1. ThRhSn [P-62m], (10-10) facet, top layer half a plane of ThRhSn, then Sn: r2SCAN Δz of surface Sn (positive away from the slab center) 0.19 angstrom, Δz of surface Rh (positive away from the slab center) -0.42 angstrom, Δz of surface Th (positive away from the slab center) -0.25 angstrom